Simulation summary

When the (100) orthorhombic ordered Mg0.75Zn0.25Ga surface in Immm (thickness t = 7.5 Å) is calculated with r2SCAN meta-GGA, the E_surf is 0.7 J/m².

We ran r2SCAN meta-GGA on the (110) tetragonal CuNiV2 surface in P4/mmm (thickness t = 3.5 Å) and found that its E_surf is 2.5 J/m².

We ran r²SCAN+SOC on the (11-20) rhombohedral C2N2TaTi3 surface in R-3m (thickness t = 7.6 Å) (remark: doubtful: it includes the strain energy of another functional's geometry) and found that its E_surf is 3.3 J/m².

We ran PET-MAD-S 1.6 (machine-learned potential) on the (010) surface of AgInSeTe in Cc (8.8 Å film) and found that its E_surf is 0.3 J/m².

When the (110) tetragonal Nb2Ru3Ti surface in P4/mmm (thickness t = 8.6 Å) is calculated with GGA-PBEsol, the E_surf is 2.5 J/m².

We ran MEAM (force field) on the (0001) rhombohedral Cr3Fe surface in R-3m (thickness t = 4.0 Å) and found that its E_surf is 2.4 J/m².

We ran rev-vdW-DF2 on the (11-20) surface of Ba3SnN in P63/mmc (7.6 Å film) (remark: doubtful: it includes the strain energy of another functional's geometry) and found that its E_surf is 0.5 J/m².

When the (001) surface of Nb6Mo5Al in Immm (6.8 Å film) is calculated with HSE06 hybrid DFT (remark: doubtful: it includes the strain energy of another functional's geometry), the E_surf is 3.1 J/m².

When the (11-20) hexagonal Pt2Te surface in P63/mmc (thickness t = 7.8 Å) is calculated with HSE06 hybrid DFT (remark: doubtful: it includes the strain energy of another functional's geometry), the E_surf is 1.1 J/m².

We ran r2SCAN meta-GGA on the (100) tetragonal Bi4SeY5 surface in I4/m (thickness t = 9.7 Å) and found that its E_surf is 0.8 J/m².

We ran r²SCAN+SOC on the (100) orthorhombic Au2BiIn2 surface in Cmc21 (thickness t = 6.4 Å) (remark: doubtful: it includes the strain energy of another functional's geometry) and found that its E_surf is 0.5 J/m².

We ran PET-OMat-S (machine-learned potential) on the (101) surface of BaMgCu in P4/nmm (7.8 Å film) and found that its E_surf is 0.5 J/m².

When the (110) surface of SrGa2Al in Pnma (9.1 Å film) is calculated with GGA-PBEsol, the E_surf is 1.0 J/m².

We ran r2SCAN meta-GGA on the (110) triclinic Pb7S2Se2Te3 surface in P-1 (thickness t = 8.5 Å) and found that its E_surf is 0.3 J/m².

When the (100) tetragonal InMgPt surface in I4mm (thickness t = 8.7 Å) is calculated with HSE06 hybrid DFT (remark: doubtful: it includes the strain energy of another functional's geometry), the E_surf is 1.2 J/m².

We ran HSE06 hybrid DFT on the (110) tetragonal Al2Ca4N surface in I41/amd (thickness t = 5.1 Å) (remark: doubtful: it includes the strain energy of another functional's geometry) and found that its E_surf is 0.9 J/m².

We ran SevenNet-l3i5 (machine-learned potential) on the (10-11) hexagonal O3TiZn surface (thickness t = 8.4 Å) and found that its E_surf is 0.9 J/m².

We ran PET-OMat-S (machine-learned potential) on the (001) orthorhombic AgCl2Cs surface in Cmcm (thickness t = 11.1 Å) and found that its E_surf is 0.1 J/m².

We ran SevenNet-l3i5 (machine-learned potential) on the (11-20) surface of AgCuAl3 in P-3m1 (8.4 Å film) and found that its E_surf is 0.9 J/m².

We ran HSE06 hybrid DFT on the (0001) hexagonal Au2Sb surface in P63/mmc (thickness t = 4.3 Å) (remark: doubtful: it includes the strain energy of another functional's geometry) and found that its E_surf is 1.1 J/m².

We ran HISS+SOC on the (100) tetragonal LaSi4Sr surface in I-4m2 (thickness t = 8.7 Å) (remark: doubtful: it includes the strain energy of another functional's geometry) and found that its E_surf is 1.0 J/m².

When the (010) monoclinic NaNiO2 surface in P21/c (thickness t = 9.0 Å) is calculated with HSE06 hybrid DFT (remark: doubtful: it includes the strain energy of another functional's geometry), the E_surf is 1.2 J/m².

We ran HSE06 hybrid DFT on the (110) tetragonal ordered Mg0.8Zn0.2Rh surface in P4/mmm (thickness t = 6.5 Å) (remark: doubtful: it includes the strain energy of another functional's geometry) and found that its E_surf is 1.7 J/m².

We ran PET-OMAD-S (machine-learned potential) on the (100) tetragonal AgAl surface in P4/nmm (thickness t = 4.3 Å) and found that its E_surf is 1.2 J/m².

When the (101) surface of Ba4CaZn in P4/mmm (8.0 Å film) is calculated with PET-OMat-S (machine-learned potential), the E_surf is 0.3 J/m².

We ran vdW-DF3-opt2 on the (100) tetragonal Ca2P3Pd2Pt2 surface in I-4m2 (thickness t = 8.2 Å) (remark: doubtful: it includes the strain energy of another functional's geometry) and found that its E_surf is 1.4 J/m².

We ran r²SCAN+SOC on the (010) surface of Ta3V2Mo3 in Immm (11.2 Å film) (remark: doubtful: it includes the strain energy of another functional's geometry) and found that its E_surf is 2.8 J/m².

We ran r2SCAN meta-GGA on the (110) cubic GaRu2V surface in Fm-3m (thickness t = 6.3 Å) and found that its E_surf is 2.6 J/m².

We ran r²SCAN+rVV10 on the (001) tetragonal Cu4Pd4Pt surface in I4/mmm (thickness t = 5.6 Å) (remark: doubtful: it includes the strain energy of another functional's geometry) and found that its E_surf is 2.1 J/m².

When the (010) orthorhombic Nb3Pd surface in Cmmm (thickness t = 8.7 Å) is calculated with r2SCAN meta-GGA, the E_surf is 2.2 J/m².

When the (100) orthorhombic Cu2S3Sn surface in Cmc21 (thickness t = 11.4 Å) is calculated with MS1 (remark: doubtful: it includes the strain energy of another functional's geometry), the E_surf is 0.2 J/m².

When the (101) tetragonal Cu4Pd5 surface in I4/mmm (thickness t = 13.4 Å) is calculated with GGA-PBEsol, the E_surf is 1.9 J/m².